DFT results

* carbon diselenide (Cmce): rev-vdW-DF2 volume 28.1 A^3/atom
* ZrPdGe (P63mc): AM05 volume 17.3 A^3/atom